Computed values

Calculations on In2GaPSb2 in Imm2 with DFT (LDA) yield a lowest optical phonon at the zone centre (negative if imaginary) of 37.74 cm⁻¹.
Calculations on Cd2WMoO8 in P2, #3 with DFT-PBE yield a lowest optical phonon at the zone centre (negative if imaginary) of 68.19 cm⁻¹.